{"formula": "the reaction CCHCCHCHCC* → CHCCHCHCC* + C* on Ru(10-11)", "xc": "rev-vdW-DF2", "remark": "not checked against measurements", "reaction energy with each species adsorbed separately [eV]": -0.64}
{"formula": "NH3(a) → NH2(a) + H(a) on the Mo(110) surface with a preadsorbed chlorine density of 8.9 atoms/nm²", "case": "periodic surface cell of 1.12 square nanometres", "xc": "rev-vdW-DF2", "remark": "not checked against measurements; the layer rearranges into a higher form than its reference, and a lower one may exist", "reaction energy with each species adsorbed separately [eV]": 0.00}